| formula | symmetry | case | theory | remark | result |
|---|---|---|---|---|---|
| Ti3W5 | C2/m | neutral Ti-on-W antisite (next to 2 Ti and 6 W), 24-atom cell | r2SCAN+SOC | - | N(E) within ~0.4 eV of E$_{F}$ 0.975 states/eV per atom |
| ilmenite-type zinc metagermanate | R-3, no. 148 | - | LDA | - | average electron effective mass 0.23 m_0 |
| Fe$_{3}$AlSi$_{2}$ (iron aluminum silicide) | P4/mmm, no. 123 | (1 1 0) surface, 7.8 Å film | GGA-PBEsol | - | E$_{surf}$ 2.4 J/m2 |
| intermetallic VMnIr$_{2}$ | P4/mmm, no. 123 | iridium-site ruthenium, 1 in 16 | r²SCAN | doubtful | N(E) within ~0.4 eV of E$_{F}$ 0.834 states/eV per atom; spin polarisation in the vicinity of the Fermi level -37.86 %; net spin magnetisation per cell 15.69 μ_B; maximum spin magnetic moment on a single atom 3.235 μ_B |